Simulation summary

Task: estimate the PET-OMat-S (machine-learned potential) result for AuCuIn₂ (space group P3̄m1).
Answer: lowest optical-branch frequency at the BZ center (negative for an imaginary mode) 84.40 cm-1

Task: estimate the DFT (PBE) result for VWSSe₃ (space group P3m1) (+3% biaxial strain parallel to (0001), zero out-of-plane strain).
Answer: D(E) averaged from about 0.2 eV below to about 0.2 eV above EF 0.161 states/eV per atom, spin polarisation near the Fermi level -51.77 % and maximum spin magnetic moment on a single atom 1.183 Bohr magnetons

Q: What does DFT (PBE) give for CoRuSi2 (space group P4mm) (at 6 GPa)?
A: The ΔV/V0 is -2.769 %.

Task: estimate the DFT (PBEsol) result for Sn3GeTe3Se (space group R3m) (-3% biaxial strain in the (0001) plane).
Answer: strain energy Es 9.923 meV atom⁻¹ and ⟨σ∥⟩ (tension positive) -1.613 GPa

Q: What does hybrid DFT (HSE06) give for KNbO₃ (space group P4mm) (under uniaxial strain of -2.25% in the [110] direction, other dimensions fixed)?
A: The calculated minimum direct band gap is 3.841 eV.

Experimentally, Co (Fm-3m) has a saturation moment per atom of 1.7 μB (fcc, bulk phase value).
Q: What does WC+SOC give for face-centered cubic Co?
A: The magnetization M is 1.66 Bohr magnetons per atom.

Q: What does DFT (PBE) give for BaPb₂Ti₃O₉ (space group Cmmm)?
A: The mean atomic volume is 12.7 Å³ per atom.

Q: What does DFT (PBEsol) give for BiCl₃ (space group Pm3̄m) (+2% isotropic strain within the (001) plane)?
A: The lowest optical-branch frequency at the BZ center (negative for an imaginary mode) is -103.8 cm-1.

Task: estimate the DFT (PBE) result for Zr2NiP2 (space group P63/mmc).
Answer: magnetization M 0.00 Bohr magnetons per atom

Q: What does DFT (PBEsol) give for Li₃LaBi₂ (space group P3̄m1) (-2% isotropic strain within the (0001) plane) (remark: without LO-TO splitting)?
A: The top zone-centre optical mode is 383 cm-1.

Task: estimate the DFT (r2SCAN) result for In₃Al₃N₄As₂ (space group P3m1) (-0.75% isotropic strain within the (0001) plane).
Answer: mean atomic volume 16.6 Å³ per atom

Task: estimate the PBE+D3(BJ) result for W₂MoReTe₈ (space group Pm) (ε_[100] = +1.6%, uniaxial).
Answer: mean atomic volume 24.6 Å³ per atom

Q: What does PET-OMat-S (machine-learned potential) give for a sheet of Sb2Te3 (+1.6% uniaxial strain along a shortest lattice vector)?
A: The strain energy Es is 1.184 meV atom⁻¹ and the 2D uniaxial stress σ (positive in tension) is 0.693 N/m.

Q: What does DFT (PBEsol) give for Mn5NiO8 (space group R-3m) (remark: not the ground state; doubtful: the cells may be in different spin or electronic states, so their differences needn't come from the stated change)?
A: The magnetization M is 1.36 Bohr magnetons per atom.

Q: What does DFT (r2SCAN) give for K₄AgAuP₂ (space group Cm) (remark: doubtful: it includes the strain energy of another functional's geometry)?
A: The E_form is -0.52 eV atom⁻¹.

Task: estimate the PET-MAD-S 1.6 (machine-learned potential) result for Y₂Ni₂SiTe (space group R3m) (-3% isotropic strain within the (0001) plane).
Answer: mean atomic volume 19.5 Å³ per atom